DFT results

crystal, space group, case, method, remark, result
CePt2RhB, #123, -, PBEsol+SOC, "doubtful: the average over energy may be far from the value at the Fermi level itself, and can even change the other way", D(E) averaged from about 0.4 eV below to about 0.4 eV above E_F 1.892 states/eV per atom
Ga4P2AsSb, P2221, "Te substituting for As, 1 in 4", MACE-MPA-0 (machine-learned potential), -, substitution energy E_sub 0.15 eV
RhCoCuAl3, Amm2, "(010) surface, 8.3 Å film", hybrid DFT (HSE06), doubtful: it includes the strain energy of another functional's geometry, surface energy per unit area 1.53 J/m^2
strontium metasilicate (SrSiO3), #33, "(010) face, 22.5 Å thick", DFT (r2SCAN), -, conduction band minimum below the vacuum level 1.18 eV